Simulation summary

At the HSE06 level, the Nb₂WMo₄(100) surface (space group #42) (7.9-Å-thick slab) (remark: doubtful: it includes the strain energy of another functional's geometry) shows a surface energy of 3.5 J/m².

According to PBEsol, the (100) surface of K2NaCdF6 (space group I4/m) (9.0 Å film) has a surface energy of 0.4 J/m².

At the PBEsol level, the Mn₅ZnGa₂(100) surface (space group #139) (3.8-Å-thick slab) (remark: doubtful) shows a surface energy of 2.0 J/m².

According to PBEsol, the Rb₂Te₅(110) surface (space group #12) (13.5-Å-thick slab) has a surface energy of 0.1 J/m².